First-principles data

[r2SCAN on HSE06 geometries] wurtzite AlN in P63mc, Be on Al's site next to Ti on Al's site, charge +1, spin 1/2, about Cs symmetry, nucleus: Al with 4 N at 1.87 to 1.90 Å, 1.89 Å from the atom with the most spin, mean of 2 alike (remark: the isotropic part lacks core polarization): isotropic component of the aluminum-27 hyperfine interaction = -27.3 MHz, axial part b of the aluminum-27 hyperfine interaction (A∥ = A_iso + 2b) = 0.79 MHz
[HSE06] alpha-Al2O3 in R-3c, Hf on Al's site next to Hf on Al's site, charge 0, spin 1, about Ci symmetry, nucleus: Al with 6 O at 1.83 to 1.99 Å, 2.9 Å from the atom with the most spin, mean of 2 alike (remark: the ground state is unsure; the isotropic part lacks core polarization): isotropic component of the aluminum-27 hyperfine interaction = 4.33 MHz, axial part b of the aluminum-27 hyperfine interaction (A∥ = A_iso + 2b) = 0.37 MHz